At the MACE-MPA-0 (machine-learned potential) level, MnCoPd₂ (Pmmm) shows a shear modulus (Hill average) of 70.49 GPa, a Young's modulus (Hill average) of 183.8 GPa, a Poisson's ratio (Hill average) of 0.303, a longitudinal speed of sound in a polycrystal of 5.126 km/s, a transverse speed of sound in a polycrystal of 2.723 km/s and an elastic Debye temperature of 373.5 K. According to PET-OMat-S (machine-learned potential), MnFe₂Pt₃Ni₆ (Pmm2) has a shear modulus (Hill average) of 90.86 GPa, a Young's modulus (Hill average) of 227.5 GPa and a Poisson's ratio (Hill average) of 0.252. According to EAM (force field), PdAuPb₄ (I422) (remark: doubtful: it relaxed to a cell whose proportions differ from the given one's by over 8%) has a shear modulus (Hill average) of 10.14 GPa, a Young's modulus (Hill average) of 28.73 GPa, a highest zone-centre vibration of the computed cell of 137.9 cm⁻¹, a Poisson's ratio (Hill average) of 0.416, a longitudinal speed of sound in a polycrystal of 2.407 km/s and a transverse speed of sound in a polycrystal of 0.912 km/s. According to PET-OMat-S+D3(BJ) (machine-learned potential), K2Na2H4SeS3 (Cm) has a shear modulus (Hill average) of 5.86 GPa, a Young's modulus (Hill average) of 15.85 GPa, a highest zone-centre vibration of the computed cell of 2580 cm⁻¹, an energy of mixing from KNaH2S2 and KNaH2Se2 in the Pm structure of -1.211 meV/atom, a Poisson's ratio (Hill average) of 0.353 and a longitudinal speed of sound in a polycrystal of 3.509 km/s.